r2SCAN predicts that Cd4ZnS3Se2 in #160 (biaxial ε_∥ = +2.4%, (0001) plane) has a unit-cell parameter a of 4.250 angstrom, a lattice parameter c of 50.42 angstrom, a mass per unit volume of 4.858 g/cm^3, an average nearest-neighbor distance of 2.542 angstrom, a minimum first-shell coordination distance d_min of Se of 2.446 angstrom and a maximum distance from Se to its first-shell neighbors of 2.648 angstrom.